First-principles data

When ordered Ga0.5Al0.5Sb (Cm) ([100]–[010] shear strain: +3.38%) is calculated with MACE-MPA-0 (machine-learned potential), the total energy per atom referenced to zero strain is 2.059 meV per atom and the shearing stress is 0.806 GPa.
When unstrained AlAs (F-43m) is measured, the smallest direct gap is 3.02 eV. We ran GW (G0W0@PBE) on zinc-blende AlAs (F-43m) (+3% shear strain between [001] and [110]) and found that its theoretical smallest valence-to-conduction band gap at the same k-point is 2.327 eV.
We ran DFT (PBE) on Cu2NbBiO6 (R-3) and found that its mass density is 6.629 g/cm^3, its average nearest-neighbor distance is 1.953 Å, its lattice parameter along the a axis is 5.427 Å, its cell length c is 15.46 Å and its average nearest-neighbor distance at the 3-coordinate Cu site is 1.893 Å.
When B32 LiAl (+3% [001] uniaxial strain) is calculated with TPSS, the cell volume per atom is 15.9 A^3/atom.
When hexagonal WC (P-6m2) (+3% (0001) biaxial strain, out-of-plane dimension fixed) is calculated with DFT (PBE), the average nearest-neighbor distance is 2.248 Å, the shortest C–neighbor distance in the first coordination shell is 2.248 Å and the maximum first-shell bond length around carbon is 2.248 Å.
When CoAgInSb (Pmn21) is calculated with PET-OMat-S (machine-learned potential), the B_0 is 66 GPa.
When Hf4Zr2CN5 (Cm) is calculated with MACE-MPA-0 (machine-learned potential), the cell volume per atom is 11.9 A^3/atom.
As measured, Pb0.5Sr0.5TiO3 (alloy) has an optical gap of 3.55 eV (film). When SrPbTi2O6 (P4/mmm) ((001)-plane biaxial strain: -1%) is calculated with vdW-DF, the theoretical band gap is 1.94 eV.
We ran SevenNet-l3i5 (machine-learned potential) on FeCo3Si4 (R3) and found that its formation energy from the elements is -0.61 eV atom⁻¹.
We ran PET-OMAD-S (machine-learned potential) on CaGaGeH (P3m1) (+2% (0001) biaxial strain, out-of-plane dimension fixed) and found that its total energy per atom referenced to zero strain is 7.005 meV per atom and its average in-plane normal stress (+ tensile, − compressive) is 3.124 GPa.
When ordered In0.4Al0.6N (R-3m) is calculated with AM05, the theoretical smallest valence-to-conduction band gap at the same k-point is 1.977 eV.
When GaB2N2P (P3m1) (under 4 GPa pressure) is calculated with DFT (PBEsol), the cell volume per atom is 9.5 A^3/atom.
When hcp Al (P63/mmc) is calculated with PW91 (remark: doubtful: it includes the strain energy of another functional's geometry), the energy relative to the face-centred cubic (fcc) structure is 34.11 meV per atom.
We ran DFT (PBEsol) on Ta3WMo2 (Amm2) (ε = -2.25% along [010], all other strain components zero) and found that its electronic density of states near the Fermi level (within about 0.2 eV) is 0.643 states/eV per atom, its total energy per atom referenced to zero strain is 9.216 meV per atom and its σ (uniaxial, tension positive) is -7.973 GPa.
When InAl5N6 (Cm) is calculated with r2SCAN meta-GGA, the electron band mass is 0.30 m_e.
When Ba5Ge3H (I4/mcm) is calculated with DFT (PBE), the mass density is 4.940 g/cm^3, the average nearest-neighbor distance is 2.840 Å, the lattice parameter along the a axis is 8.546 Å, the cell length c is 16.67 Å and the mean distance between the Ba site and its first-shell neighbors is 3.083 Å.